Calculated properties

ωB97M-V/SMD//B3LYP-D4 with no outer waters gives aqueous [Cu(C2O4)2]³⁻ (distorted T-shaped, singlet, ligand bound by 3 carboxyl O; ligand, in any protonation state: oxalate) a HOMO energy of -8.004 eV, a LUMO energy (may be a diffuse state) of 0.982 eV, a continuum solvation energy of -1514.3 kJ/mol and a dipole moment (about the center of mass) of 6.23 D.